DFT results

formula	system	theory	remark	segregation energy from its most stable site in bulk Cu (negative if bound) (most stable site) [eV]
ruthenium impurity at a Σ13 (431)/[-111] symmetric tilt grain boundary in face-centered cubic copper	1.02 solute atoms per nm²	DFT (PBEsol)	the same calculation in r2SCAN missed its lab check	-0.12